According to a dielectric-dependent hybrid + spin-orbit coupling, PbTiO3/CaHfO3 on CaHfO3(001) has a hole barrier from the first layer into the second of 1.475 eV, a computed first layer's gap of 2.370 eV and a computed second layer's gap of 6.698 eV.

At the dielectric-dependent PBE0 level, the amorphous Zr$_x$Hf$_{1-x}$O$_2$ (x = 0.8)/InAs interface (remark: a learned potential made the glass; this method failed its lab check) shows a computed insulator gap of 5.525 eV.

According to r²SCAN+rVV10 with HSE06 band edges, Sb$_2$Te(0001) on a Bi$_2$Se$_3$(0001) substrate (remark: this method failed a lab check: a barrier's change between two metals on one substrate) has a hole barrier of 1.17 eV.

At the r²SCAN+rVV10 level, a film of LaOCl(001) on Pd(100) (remark: this method missed its lab check) shows an electronic permittivity of the film along the normal of 3.95.